Computed values

Task: estimate the LAK on r²SCAN geometries result for a Zn atom (bonded to 4 O at 1.93 to 2.04 Å) in amorphous indium gallium zinc oxide with an atomic ratio of In:Ga:Zn = 5:1:3 (defect-free quenched configuration #6) (remark: such values missed their lab check; a learned potential made the glass).
Answer: quadrupole coupling C_Q of ⁶⁷Zn 20.6 MHz

Q: What does HSE06 on r²SCAN geometries give for an In atom (bonded to 5 O; 2.11 Å from the defect) at an O vacancy holding one H (charge -1; as H on metal; the missing O was bonded to 1 In and 2 Zn; nearest metals Zn at 1.7 Å, Zn at 1.9 Å, In at 2.1 Å, Zn at 3.3 Å and Zn at 3.5 Å) in a-InZnO (In:Zn = 1:1) (remark: such values missed their lab check, which had only other elements; a learned potential made the glass; it may ionize in a larger cell; metals trap two of the electrons, and in HSE06 such forms are almost never as stable as charge +1; the sign means little, as η is near 1)?
A: The quadrupole coupling C_Q of ¹¹⁵In is 263 MHz.